Simulation summary

- silicon (Si), Ru interstitial, charge 0, spin 1, about Td symmetry, nucleus: Si with 4 Si at 2.33 to 2.39 Å and 1 Ru at 2.44 Å, 2.44 Å from the atom with the most spin, mean of 4 alike: HSE06 hybrid DFT (remark: the isotropic part lacks core polarization) isotropic hyperfine interaction with the ²⁹Si nucleus -8.16 MHz, A_dip(²⁹Si) (A∥ = A_iso + 2A_dip) 4.08 MHz
- α-quartz silica, H interstitial, charge 0, spin 1/2, about C2 symmetry, nucleus: Si with 4 O at 1.61 to 1.62 Å, 2.47 Å from the atom with the most spin, mean of 2 alike: DD-PBE0 on HSE06 geometries (remark: this charge is never the stable one; the isotropic part lacks core polarization) isotropic hyperfine interaction with the ²⁹Si nucleus 3.96 MHz, A_dip(²⁹Si) (A∥ = A_iso + 2A_dip) -0.60 MHz